DFT results

Formula, System, Theory, Remark, Ionization potential [eV]
SnO, 2D form, r2SCAN, -, 5.69
GeSb2Te4, 2D form, r2SCAN, -, 5.01
GeBi2Te4, 2D form, revPBE, doubtful, 4.60
AgInI2, 2D form, LDA, -, 5.36
SnCdSe2, "2D form, uniaxially strained by +3% along a shortest lattice vector", PBEsol, doubtful, 5.44
InS, "2D form, -1.5% in-plane uniaxial strain perpendicular to the shortest lattice vector", PBE, -, 6.37
BN, sheet, PW91, -, 5.86
Ge3Si3P4As2, 2D form, PBEsol, doubtful, 5.52
SnGeF8, 2D form, PBE, -, 10.66
HfSe2, "sheet, +1.6% uniaxial strain in its plane, at right angles to a shortest lattice vector", LDA, -, 5.58
WS2, "2D form, +1% in-plane biaxial strain", revPBE, -, 5.56
WSeTe, "sheet, +2.25% uniaxial strain along a shortest lattice vector", r2SCAN, doubtful, 5.53